Calculated properties

InAl7As7P [Cm], +3% biaxial strain in the (100) plane | PBEsol (remark: doubtful) | mean electron mass: 0.09 electron masses
orthorhombic ZnHgMgSe₃ [Imm2] | SevenNet-l3i5+D3(BJ) (machine-learned potential) | energy of formation: -0.66 eV per atom